Calculated properties

At the DFT-r2SCAN level, Sc4Mn2In3C3 (space group C2/c) shows a computed bandgap energy of 0.00 eV.